First-principles data

Compound & Space group & Case & Method & Remark & Result \\
\hline
Ca2AuCu3Ge4 & P-4m2 & neutral Au-on-Ge antisite (site 1 of 3), 30-atom cell & DFT (r2SCAN) & - & average outward breathing displacement of the defect's nearest neighbours 0.116 Å; maximum change in position of a host atom 0.124 Å \\
Ag3 Cl5 F1 K1 & No. 38 & - & DFT (r2SCAN) & - & average volume per atom 24 A^3/atom \\
Cl3 Li1 Zn1 & No. 36 & zinc-site copper (Cu$_{\mathrm{Zn}}$), 1 in every 6 substituted & r²SCAN+D3(BJ) & - & calculated width of the largest electronic gap close to E$_F$ 3.830 eV; calculated electronic gap between occupied and empty levels 0.655 eV \\
YNpSb2 & P4/mmm & - & DFT (PBEsol) & - & average volume per atom 29 A^3/atom \\
Ru1 Si1 Zn2 & - & (10-10)-oriented film, ~10 Å thick, indexed on the ordered crystal's axes, outermost Ru replaced by Fe & BEEF-vdW & - & net magnetic moment μ 0.1 μB/atom \\
Pd1 Pt1 & No. 187 & (11-20) surface, film 12.2 angstroms in thickness & r²SCAN+SOC & doubtful & D(E) averaged from about 0.2 eV below to about 0.2 eV above E$_F$ 1.722 states/eV per atom \\
Co4 Ga1 & No. 87 & - & DFT (PBEsol) & - & formation enthalpy -0.1 eV atom⁻¹ \\
Rb2TeCl2Br4 & I4/m & - & hybrid DFT (HSE06) & - & calculated width of the largest electronic gap close to E$_F$ 2.816 eV; calculated electronic gap between occupied and empty levels 2.816 eV \\